First-principles data

Q: What does HISS give for oxygen interstitial close to the amorphous HfO2/amorphous In3GaZn2O8 interface (0.9 Å into the amorphous HfO2 from interface 1, bonded to 2 Hf + 1 O at charge +1, bonded to 1 Hf + 1 In + 1 Zn at charge -2) (remark: one site in one model; the same calculation in HSE06 missed its lab check)?
A: The transition level above valence band of amorphous In3GaZn2O8 (+1/0) is 1.57 eV and the transition level above valence band of amorphous In3GaZn2O8 (0/-2) is 2.11 eV.